Calculated properties

silicon (Fd-3m, #227), Cu on an interstitial site at the 90° Lomer dislocation, Burgers vector 1/2⟨110⟩, line along ⟨110⟩, glide plane (001), core structure: 5/7 ring, one defect per 15.4 Å of line by r²SCAN (remark: the crystal between the cell's cores is strongly sheared) → dNN(Cu) at the dislocation core, q = +1 2.4 Å, Loewdin partial charge of the copper atom at the dislocation core, for overall defect charge +1 0.80 e, core-centre distance of the minimum-energy site, charge +1 2.5 Å, Voronoi excess volume, before segregation, of its most favourable core site at charge +1 12.8 %
amorphous InGaZnO4 with 6.9 OH per nm², surface Ga atom (bonded to 5 O; 4.4 Å below the adsorbate-free surface's top heavy atom) beside reacted SiH2I2 (split into SiH2 (on O), I (on Zn) and I (on In)), coverage 0.86 per nm² by r²SCAN ΔSCF on r²SCAN+rVV10 geometries (remark: its lab check passed, but had no case like this; one small patch, and a learned potential made the glass; the surface is metastable, as it has a lower form; its calibration, in a metal, may not carry over; other products may be lower) → Ga 2p3/2 XPS binding energy referred to the vacuum level of the surface before adsorption and calibrated to a single measured peak 1121.95 eV